Calculated properties

Compound; Theory; Mn spin moment [μ_B]; B spin moment [μ_B]
CuAl2-type Mn2B; PBE0; 3.55; 0.41